First-principles data

Task: estimate the r2SCAN result for ZnO:Sc (P63mc, [Sc] = 2.6×10²¹ cm⁻³, 6.25% of Zn sites) (periodic array of neutral dopants, at the undoped r2SCAN lattice, site symmetry 3m) (remark: not checked against measurements).
Answer: mean nearest-neighbor distance of Sc 1.988 Å, shortest nearest-neighbor distance of Sc 1.987 Å, longest nearest-neighbor distance of Sc 1.992 Å, displacement of Sc from the lattice site 0.05 Å and mean nearest-neighbor distance of the replaced atom in the undoped host 1.973 Å